DFT results

| formula | symmetry | system | functional | result |
|---|---|---|---|---|
| Br5ClCs2Ir (100) | I4mm, No. 107 | 11.0 Å thick layer | DFT-r2SCAN | γ_surf 0.1 J m-2 |
| ordered Na0.5Li0.5O | P63/mmc, No. 194 | - | DFT-HSE06 | E_f -1.3 eV per atom |
| Ir3Ru (11-20) | R-3m, No. 166 | 4.0 Å thick layer | DFT (LDA) | E_vac − E_F 4.6 eV |
| Zr3TaPt2Ge4 | Cm | - | SevenNet-0 (machine-learned potential) | volume per atom 18 A^3/atom |